Calculated properties

Formula	Symmetry	System	Functional	Result
BaRh2Si	Pmmn	-	r²SCAN	small-sphere absorption in water over the 400–700 nm range 16 μm²/μm³; small-sphere absorption in water over the 700–1350 nm range 4.9 μm²/μm³
Fr2EuAgBr6	Fm-3m	-	r2SCAN+rVV10	mean atoms-in-molecules (AIM) basin volume for Fr 44.4 Å3; mean atoms-in-molecules (AIM) basin volume for Ag 18.4 Å3; mean atoms-in-molecules (AIM) basin volume for Eu 18.1 Å3; mean atoms-in-molecules (AIM) basin volume for Br 38.5 Å3
MgV4Ru5	P4/mmm	-	r²SCAN	V_zz at the Mg nucleus 0.06 ×10²¹ V/m²; EFG asymmetry parameter η at the Mg site 0.00; magnitude of C_Q(Mg) 0.297 MHz; highest pure quadrupole resonance frequency of magnesium 0.089 MHz
KTlBr2	P4/mmm	-	r2SCAN+rVV10	energy offset between the first and second valence bands 1.67 eV
Ba2YPt4Sn3	P-4m2	-	r²SCAN	resistivity × MFP, worst axis 48.4 ×10⁻¹⁶ Ω m²
Nb6RuIn	Pm-3	-	r²SCAN	unscreened Drude ħω_p 3.49 eV; ħω of the lowest plasmon 20.37 eV; Q_LSP (−ε′/ε″) at 633 nm 0.40; absorptance averaged over the solar spectrum in the opaque limit 32 %; luminous transmittance T_lum for a 10 nm thin film 15 %; mean imaginary dielectric constant ε₂ due to interband transitions at wavelengths of 800 to 2500 nm 66
Mg2Pd2Al3	C2/m	-	r²SCAN	formation energy from the elements -0.60 eV atom⁻¹
Sr3CdPtO6	R-3c	-	r2SCAN shifted to the HSE06 gap	direct absorption onset at α = 1 μm⁻¹ 4.09 eV; computed absorption onset relative to the band gap 0.34 eV; direct absorption onset at α = 10 μm⁻¹ 4.64 eV; α_direct at λ = 589 nm 0.00 per μm; ideal solar cell efficiency for a 0.5 μm thick absorber with direct absorption only 0.0 %
ZnPO3F	P-1	-	r2SCAN shifted to the HSE06 gap	direct absorption onset at α = 1 μm⁻¹ 6.82 eV; computed absorption onset relative to the band gap 0.65 eV; direct absorption onset at α = 10 μm⁻¹ 7.95 eV; α_direct at λ = 589 nm 0.00 per μm; ideal solar cell efficiency for a 0.5 μm thick absorber with direct absorption only 0.0 %
Li3MnO2F2	Cmmm	-	r2SCAN+U	magnetic moment 0.00 μ_B/atom
LaTaNbGe2	I-4m2	-	r²SCAN	C11 160 GPa; C12 137 GPa; C13 72.5 GPa; C33 212 GPa; C44 94.0 GPa; C66 98.1 GPa
ZrGeTeSe3	Cmc2_1	-	r2SCAN+rVV10	VBM-referenced center of mass of the occupied Te 5s partial DOS -10.99 eV; Te 5p PDOS per atom integrated over occupied states 4.0; VBM-referenced center of mass of the occupied Te 5p partial DOS -2.82 eV; Se 4p PDOS per atom integrated over occupied states 4.4; VBM-referenced center of mass of the occupied Se 4p partial DOS -3.10 eV
BaCuV2O7	Pnma	-	r²SCAN	C11 122 GPa; C12 35.1 GPa; C13 44.3 GPa; C22 176 GPa; C23 65.9 GPa; C33 179 GPa
Cs2TlCuBr5	Cmc2_1	-	r2SCAN+U+rVV10	formation energy from the elements -1.23 eV atom⁻¹
LiBa2GeH	P2_1/m	-	r2SCAN+rVV10	H 1s PDOS per atom integrated over occupied states 1.6; VBM-referenced center of mass of the occupied H 1s partial DOS -3.91 eV
InTaO4 (indium tantalate)	I4_1md	-	r²SCAN	electron effective mass in the ab plane 1.1 m_e; m_e* along c 0.56 m_e
MgTa4Pt5	P4/mmm	-	r²SCAN	DOS at E_F with SOC 0.40 per eV per atom; E_coh (SOC) 6.47 eV atom⁻¹
Na2Tl2IrO6	C2/m	-	r²SCAN	Ir–O nearest-neighbor distance 1.97 Å; Tl–O nearest-neighbor distance 2.32 Å; Na–O nearest-neighbor distance 2.37 Å
BaYAuSe3	Pnma	-	r2SCAN+rVV10	V_zz at the Ba nucleus 4.76 ×10²¹ V/m²; EFG asymmetry parameter η at the Ba site 0.19; magnitude of C_Q(Ba) 27.2 MHz; highest pure quadrupole resonance frequency of barium 13.7 MHz; V_zz at the Y nucleus -2.85 ×10²¹ V/m²; EFG asymmetry parameter η at the Y site 0.69
Cs8H5F3	R-3m	-	r2SCAN+rVV10	energy offset between the first and second valence bands 0.58 eV
La2MoO6	C2/c	-	r²SCAN	modulus of rigidity 47.2 GPa; Young modulus 122 GPa; Poisson's ratio (μ) 0.29; mass density 5.87 g/cm^3; B 95.2 GPa; universal elastic anisotropy index 0.23
MgPtAu2	P4/mmm	-	r²SCAN	formation energy from the elements -0.52 eV atom⁻¹
Sc2CoRh	Fm-3m	-	r²SCAN	Sc–Co nearest-neighbor distance 2.76 Å; Sc–Rh nearest-neighbor distance 2.76 Å
Mn3IrGe	P2_13	-	r²SCAN	formation energy from the elements -0.33 eV atom⁻¹
BaMg3Ga2	Immm	-	r²SCAN	resistivity × MFP, worst axis 34.3 ×10⁻¹⁶ Ω m²
CsPrCdTe3	Cmcm	-	r2SCAN+rVV10 shifted to the HSE06 gap	long-wavelength refractive index 2.54; ε_inf 6.46; refractive index at 589 nm 2.86; optical birefringence (λ → ∞) 0.145; birefringence (λ = 589 nm) 0.298; direct absorption onset at α = 1 μm⁻¹ 2.31 eV
Ba2Pd6AlP	R-3m	-	r²SCAN	partial DOS of Ba 5d states at E_F per eV and Ba atom 0.052; partial DOS of Pd 4d states at E_F per eV and Pd atom 0.094; partial DOS of Al 3p states at E_F per eV and Al atom 0.036; partial DOS of P 3p states at E_F per eV and P atom 0.17
IrF4 (iridium tetrafluoride)	P2_12_12_1	Ir-193 Mossbauer data	r²SCAN	δ_IS (Ir, rel. to Ir metal) -1.96 mm/s
RaSrHfZrO6	P2_1/m	-	r²SCAN	mean atoms-in-molecules (AIM) basin volume for Ra 24.6 Å3; mean atoms-in-molecules (AIM) basin volume for Sr 17.0 Å3; mean atoms-in-molecules (AIM) basin volume for Hf 9.8 Å3; mean atoms-in-molecules (AIM) basin volume for Zr 9.9 Å3; mean atoms-in-molecules (AIM) basin volume for O 14.0 Å3
RbGeI3	P212121	-	r2SCAN+rVV10	m*_DOS (electrons) 1.6 m_e; N_c at 300 K 5.3e+19 cm⁻³; energy separation to the next conduction band 0.00 eV; hole effective mass 1.1 m_e; valence-band density-of-states effective mass 1.6 m_e; hole effective density of states (Nv) at 300 K 5.1e+19 cm⁻³
KHgBr	P4/nmm	-	r2SCAN+rVV10	DOS at E_F with SOC 0.10 per eV per atom
Fr3CrF6	Fm-3m	-	r2SCAN+U	mean atoms-in-molecules (AIM) basin volume for Fr 39.0 Å3; mean atoms-in-molecules (AIM) basin volume for Cr 7.5 Å3; mean atoms-in-molecules (AIM) basin volume for F 15.9 Å3